{"compound": "copper", "space_group": "Fm-3m, No. 225", "system": "La diffusing by the vacancy mechanism, substituting for Cu, as a complex with a vacant Cu site", "method": "RPBE on r²SCAN geometries", "remark": "the same calculation in r2SCAN missed its lab check on differences between solutes", "activation energy of diffusion with equilibrium vacancies [eV]": 0.93, "activation energy of diffusion at a fixed vacancy concentration [eV]": -0.03}
{"compound": "gallium nitride", "system": "substitutional F on the N site paired with substitutional Mn on the Ga site (FN–MnGa), charge -1, spin 5/2, about C1 symmetry, nucleus: Ga with 3 N at 2.00 to 2.06 Å, 3.08 Å from the atom with the most spin", "method": "DD-PBE0 on HSE06 geometries", "remark": "the isotropic part lacks core polarization", "isotropic ⁶⁹Ga hyperfine coupling a [MHz]": -7.01, "axial ⁶⁹Ga hyperfine coupling b (A∥ = a + 2b) [MHz]": 0.63}
{"compound": "zircon-type hafnium silicate", "system": "substitutional Ba on the Si site (BaSi)", "method": "DD-RSH-CAM", "distance from the Ba atom to its nearest neighbour, O (charge -2) [Å]": 2.27, "displacement of the Ba atom from the lattice site (charge -2) [Å]": 0.73}
{"compound": "α-cristobalite SiO2(101) with 4.9 single silanols per nm²", "system": "O atom (in H5O3Si2; bonded to O and Si; accepting an H bond from O) of the adsorbed product of the step O-SiH2(SiH3)* + O3 → O-SiH(SiH3)(OOOH)* (earlier: Si3H8 binds at O-H and loses SiH3 as SiH4), coverage 0.61 per nm²", "method": "r²SCAN on r²SCAN+rVV10 geometries", "remark": "the product may have lower forms", "Bader charge of O (ground state) [e]": -0.85}
{"compound": "HZO", "space_group": "Pc, No. 7", "system": "substitutional Mg on the Hf site paired with an interstitial H atom (Mg_Hf–H_i), total spin moment of 1 μB in the 0 charge state and 0 μB in the -1 charge state, with a metastable structure in the 0 charge state", "method": "DD-r²SCAN", "remark": "one charge is never the lowest (negative U)", "mass-weighted displacement ΔQ between the charge states (0/-1) [amu^½ Å]": 3.97, "largest displacement of an atom between the charge states (0/-1) [Å]": 0.58}
{"compound": "silver", "space_group": "Fm-3m, No. 225", "system": "substrate-free layer, 1.19 nm thick, parallel to the (111) plane, 5-atomic-layer slab, ordered Cl adsorption on the top side at a coverage of 6.9 × 10¹⁴ atoms/cm², conduction along [10-1] at 300 K", "method": "DFT-r2SCAN", "remark": "not checked against measurements; the adsorbed atoms are so close that they probably repel and overlap", "ballistic conductance per width [G₀/nm]": 9.96, "ballistic conductance per cross-sectional area [×10¹⁵ S/m²]": 0.651, "ratio to the bulk's ballistic conductance per area": 0.718, "ratio to the bulk's conductivity (at the same constant relaxation time)": 0.523, "ratio to the clean film's ballistic conductance (along the same crystal direction)": 0.699}
{"compound": "BiSbTe3", "space_group": "P2/m", "system": "Mn on Sb's site, an ordered alloy", "method": "r²SCAN+rVV10", "unpaired electrons (charge -1)": 5, "local moment on the Mn atom (charge -1, in its PAW sphere) [μB]": 4.37}
{"compound": "amorphous In-Zn-O with In:Zn = 1:2", "system": "O atom (bonded to 2 In and 2 Zn; 2.81 Å from the defect) at an O vacancy holding one H (charge +1; as H on metal; the missing O was bonded to 2 In and 2 Zn; nearest metals Zn at 2.0 Å, In at 2.1 Å, Zn at 2.1 Å, In at 2.5 Å and Zn at 2.9 Å)", "method": "DFT-r2SCAN", "remark": "not checked against measurements; a learned potential made the glass; without the cell's charged background, about 0.2 eV higher per unit of positive charge; with the core hole its sign may differ", "initial-state O 1s binding-energy shift (relative to its element's mean in the defect-free film) [eV]": 0.12, "initial-state O 1s binding-energy shift (relative to the same atom without the defect) [eV]": 0.26}